Simulation summary

At the HISS level, interstitial H in amorphous InGaZnO4 of low density (5.24 g/cm³) (168-atom sample no. 8, Fermi level at the conduction band minimum, against ½H2) (remark: a learned potential made the glass; not checked against measurements; includes a lasting rearrangement of the glass) shows a defect formation energy at the lowest-energy site (q = -1, OH beside two trapped electrons) of 0.00 eV.